When a neutral In-site vacancy (site 3 of 4) in Ga₃In₄As₇ [Cm] (42-atom supercell, elemental reference states) is calculated with GGA-PBE (remark: doubtful: it includes the strain energy of another functional's geometry), the defect formation energy is 2.3 eV.

We ran DFT-LDA on a sheet of ZrPI [P3m1] (1 layer) and found that its calculated lowest direct bandgap is 1.780 eV.

When a neutral Sb-site vacancy (site 2 of 7) in Zr₄GeSb₇ [Pm] (supercell of 24 atoms) is calculated with r²SCAN, the mean outward NN displacement Δr around the defect is 0.025 Å and the greatest distance moved by any host atom is 0.134 Å.

When a nanosheet of ordered Hf₀.₅Zr₀.₅STe [Pm] (layer count 2) is calculated with LDA (VWN), the calculated E_g is 0.0 eV.

We ran GGA-PBEsol on a neutral Te-site vacancy (next to 3 Bi) in a sheet of GeBi₂Te₄ (supercell of 28 atoms) (remark: doubtful) and found that its IP is 5.2 eV.

We ran SCAN on CsCl-type RhIn [Pm-3m] (remark: doubtful: it includes the strain energy of another functional's geometry) and found that its ΔH_f is -0.5 eV atom⁻¹.

We ran PET-OMat-S+D3(BJ) (machine-learned potential) on a nanosheet of Sb₆STe₈ [C2/m] (layer count 2) and found that its energy of cleavage is 0.4 J m⁻².

We ran GGA-PBEsol on the ordered In₀.₅Ga₀.₅P(100) surface [Pmn2₁] (t_film = 4.0 Å) and found that its surface energy σ is 0.6 J m⁻².